Formula	System	Theory	Remark	Result
Ru(0001), with a quarter layer of O in hcp hollows (2×2)	Sn atom (in C6H18N3Sn; bonded to 3 N, and to 2 Ru of the surface) of reacted Sn(NMe2)4 (split into C6H18N3Sn (on Ru) and C2H6N (on Ru)), coverage 0.99 per nm²	r2SCAN ΔSCF on r2SCAN+rVV10 geometries	not checked against measurements; other products may be lower	core-level Sn 3d5/2 binding-energy shift (relative to Sn bonded to 4 N in gaseous Sn(NMe2)4, after adding the adsorbate-free surface's work function) -0.72 eV; initial-state part of the Sn 3d5/2 shift (relative to Sn bonded to 4 N in gaseous Sn(NMe2)4, after adding the adsorbate-free surface's work function) 1.67 eV; final-state (screening) part of the Sn 3d5/2 shift (relative to Sn bonded to 4 N in gaseous Sn(NMe2)4, after adding the adsorbate-free surface's work function) -2.39 eV
low-cristobalite SiO2 (101) facet terminated by single silanols at 4.9/nm²	Sn atom (in C6H20HfN3O3Sn; bonded to O and 3 N) of the adsorbed product of the step Hf-O-H* + Sn(NMe2)4 → Hf-O-Sn(NMe2)3* + HNMe2 (earlier: HfCl4 binds at O-H and loses Cl as HCl, then H2O replaces the grafted group's Cl with OH, releasing HCl (three times)), θ = 0.61 nm⁻²	PBEsol ΔSCF on r2SCAN+rVV10 geometries	not checked against measurements; the product may have lower forms	core-level Sn 3d5/2 binding-energy shift (relative to Sn bonded to 4 N in gaseous Sn(NMe2)4) 0.85 eV